DFT (PBEsol) gives tetragonal Au2MnSnS4 (I-42m) a density of electronic states g(E) within roughly 0.2 eV on either side of the Fermi level of 0.248 states/eV per atom, a spin polarization near the Fermi level of 20.66 % and a largest local spin magnetic moment μ_spin of 3.806 Bohr magnetons.
DFT (PBE) predicts that monoclinic Fe7Co4Ni3 (Pm) (remark: doubtful: it includes the strain energy of another functional's geometry) has an E_f of 0.01 eV/atom.
PET-OMat-S (machine-learned potential) predicts that trigonal TaNbC (P3m1) has a wavenumber of the lowest-lying optical phonon at the Brillouin zone centre (negative if imaginary) of 140.0 cm⁻¹.
LDA (VWN) gives Mn2FeCo (P4/mmm) (-1% uniaxial strain along [001]) (remark: doubtful: it includes the strain energy of another functional's geometry) a strain energy Es of -1.088 meV atom⁻¹.
RPBE predicts that rhombohedral Sr2LaRuO6 (R-3) (remark: not the ground state) has a CBM effective mass of 0.81 m₀.
DFT-LDA predicts that trigonal LaTiO3 (P-3m1) (P = 10 GPa) has a magnetization M of 0.02 μB per atom. Measurements on LaTiO3 (phase not stated) at ambient pressure find a saturation moment per atom of 0.0014 μB (polycrystal, 4.2 K, weak ferromagnet, approximate value).
rSCAN gives bcc Nb a compression modulus of 176 GPa. Experimentally, it has a bulk modulus of 163.78 GPa (298 K).
PBE+D3(BJ) predicts that hexagonal MoAsBr (P-6m2) has a volume of 19.2 Å³/atom.